First-principles data

Ti3CN2 (Immm)
functional: r²SCAN
intraband plasma frequency: 6.26 eV
Fermi velocity v_F (rms): 6.34 ×10⁵ m/s
ρλ: 8.33 ×10⁻¹⁶ Ω m²
lowest Drude plasma frequency: 5.44 eV
maximum plasma energy ħω_p: 6.94 eV
product of bulk resistivity and mean free path (ρ_0λ) along the optimal axis: 7.21 ×10⁻¹⁶ Ω m²